DFT results

formula & space group & system & theory & result \\
\hline
BeGeN$_{2}$ & Pna2$_{1}$ & C$_{N}$ defect & r2SCAN, against HSE06's band edges & E$_{C}$ − E$_{D}$ 4.71 eV; acceptor level position above E$_{v}$ 1.58 eV; deepest defect level measured from the nearest band edge 1.58 eV; acceptor PL peak energy 2.64 eV; classical energy barrier to non-radiative capture at the defect 2.16 eV \\
alpha-lanthanum metaborate & - & H$_{i}$ defect & r2SCAN, against HSE06's band edges & E$_{C}$ − E$_{D}$ 3.72 eV; acceptor level position above E$_{v}$ 3.67 eV; deepest defect level measured from the nearest band edge 3.67 eV; defect formation energy of the +1 hydrogen interstitial at the valence band edge with respect to gaseous H$_{2}$ -1.89 eV \\
CsGaTe$_{2}$ & C2/c & H$_{i}$ defect & r2SCAN, against HSE06's band edges & E$_{C}$ − E$_{D}$ 1.08 eV; acceptor level position above E$_{v}$ 1.15 eV; deepest defect level measured from the nearest band edge 1.08 eV; E$_{f}$(H_i⁺, E$_{F}$ = E$_{VBM}$) 0.69 eV \\
CuIn$_{5}$Te$_{8}$ & P$\bar{4}$2m & H$_{i}$ defect & r2SCAN+rVV10, against HSE06's band edges & E$_{C}$ − E$_{D}$ 0.22 eV; acceptor level position above E$_{v}$ 0.86 eV; deepest defect level measured from the nearest band edge 0.22 eV; E$_{f}$(H_i⁺, E$_{F}$ = E$_{VBM}$) 0.77 eV \\
NaAgMgSnO$_{4}$ & P2$_{1}$/c & Pd$_{Ag}$ defect & r2SCAN+rVV10, against HSE06's band edges & E$_{C}$ − E$_{D}$ 1.93 eV; acceptor level position above E$_{v}$ 1.97 eV; deepest defect level measured from the nearest band edge 0.87 eV; acceptor PL peak energy 1.65 eV; classical energy barrier to non-radiative capture at the defect 2.48 eV \\
NaCuHgHfO$_{4}$ & P2/c & Ni$_{Cu}$ defect & r2SCAN, against HSE06's band edges & E$_{C}$ − E$_{D}$ 2.25 eV; acceptor level position above E$_{v}$ 2.30 eV; deepest defect level measured from the nearest band edge 0.87 eV; acceptor PL peak energy 1.89 eV; classical energy barrier to non-radiative capture at the defect 2.43 eV \\
CdBeTe2 & Pna21 & interstitial H & r2SCAN, against HSE06's band edges & E$_{C}$ − E$_{D}$ 1.73 eV; acceptor level position above E$_{v}$ 0.95 eV; deepest defect level measured from the nearest band edge 0.95 eV; E$_{f}$(H_i⁺, E$_{F}$ = E$_{VBM}$) 1.17 eV \\
BiGa(BO$_{3}$)$_{2}$ & R$\bar{3}$ & Be$_{B}$ defect & r2SCAN, against HSE06's band edges & E$_{C}$ − E$_{D}$ 5.10 eV; ionisation energy E$_{A}$ of the beryllium acceptor measured from the valence-band edge 0.65 eV; deepest defect level measured from the nearest band edge 0.65 eV \\
AgCu$_{4}$I$_{5}$ & I$\bar{4}$ & H$_{i}$ defect & r2SCAN, against HSE06's band edges & E$_{C}$ − E$_{D}$ 2.47 eV; acceptor level position above E$_{v}$ 1.05 eV; deepest defect level measured from the nearest band edge 1.05 eV; E$_{f}$(H_i⁺, E$_{F}$ = E$_{VBM}$) 1.47 eV \\
WN2 & P63/mmc & interstitial H & r2SCAN, against HSE06's band edges & E$_{C}$ − E$_{D}$ 0.04 eV; deepest defect level measured from the nearest band edge 0.04 eV; E$_{f}$(H_i⁺, E$_{F}$ = E$_{VBM}$) 2.23 eV \\
Sc3O4F & Cc & interstitial H & r2SCAN, against HSE06's band edges & E$_{C}$ − E$_{D}$ 1.67 eV; deepest defect level measured from the nearest band edge 1.67 eV; acceptor level position above E$_{v}$ 4.04 eV; defect formation energy of the +1 hydrogen interstitial at the valence band edge with respect to gaseous H$_{2}$ -2.14 eV \\
betaII-trilithium vanadate & - & H$_{i}$ defect & r2SCAN, against HSE06's band edges & E$_{C}$ − E$_{D}$ 1.65 eV; acceptor level position above E$_{v}$ 5.06 eV; deepest defect level measured from the nearest band edge 1.65 eV; defect formation energy of the +1 hydrogen interstitial at the valence band edge with respect to gaseous H$_{2}$ -2.02 eV \\